Calculated properties

A neutral W vacancy in a sheet of WSSe (36-atom cell) was studied in DFT-HSE06, where its calculated maximum gap around the Fermi energy equals 0.926 eV and its calculated E_gap (HOMO-LUMO) equals 0.621 eV. Within PET-OMat-S (machine-learned potential), V2MnCoSb2 in R3m is found to have a volume of 16.5 Å³ per atom.